DFT results

Formula & Case & Theory & Remark & E − E$_{polar}$ [meV per 5-atom cell] \\
\hline
an α-In2Se3-type monolayer of Al2SSe2 (S-Al-Se-Al-Se from the bottom) & the polar form is the one with its fourfold metal below, in a form with sixfold metals and the middle anion off-centre, on the polar form's lattice & LDA & not checked against measurements & -2.86 \\